* Ca2MgCu4Si3 (P-4m2): r²SCAN elastic constant C11 162 GPa, elastic constant C12 30.8 GPa, elastic constant C13 66.6 GPa, elastic constant C33 130 GPa, elastic constant C44 42.6 GPa, elastic constant C66 40.3 GPa
* Mn3Fe2Ti(PO4)6 (P1): r²SCAN+U elastic constant C24 -1.6 GPa, elastic constant C25 -13.6 GPa, elastic constant C26 0.6 GPa, elastic constant C34 -1.5 GPa, elastic constant C35 -14.5 GPa, elastic constant C36 0.4 GPa